Simulation summary

Ca2InGaS5 (Cmc21)
functional: DFT (r2SCAN)
hole mass (along c): 0.90 m_e
hole mass (along a): 3.3 m_e
hole mass (along b): 7.0 m_e

tetragonal GaV₂O₆ (P4₂nm)
functional: r2SCAN+U
hole mass (in the ab plane): 16 m_e
hole mass (along c): 35 m_e

trigonal PbYInBr₆ (P3̄1c)
functional: r2SCAN+rVV10
hole mass (in the ab plane): 1.1 m_e
hole mass (along c): 7.1 m_e

orthorhombic KGdBeS₃ (Cmcm)
functional: DFT (r2SCAN)
hole mass (along a): 0.44 m_e
hole mass (along b): 6.7 m_e
hole mass (along c): 16 m_e

triclinic CaGeO₃ (P1̄)
functional: DFT (r2SCAN)
hole mass (at 7° from [110]): 5.8 m_e
hole mass (at 7° from [1−10]): 7.6 m_e
hole mass (normal to the ab plane): 30 m_e

monoclinic NaPd(SO₄)₂ (C2/m)
functional: DFT (r2SCAN)
hole mass (along b): 3.4 m_e
hole mass (along a): 6.5 m_e

monoclinic CsAcZnO₃ (P2₁/m)
functional: DFT (r2SCAN)
hole mass (along b): 2.0 m_e
hole mass (at 3° from the normal to the ab plane): 6.1 m_e
hole mass (at 3° from a): 11 m_e

La3NiFeS7 (P63)
functional: DFT (r2SCAN)
hole mass (in the ab plane): 3.9 m_e
hole mass (along c): 1.6 m_e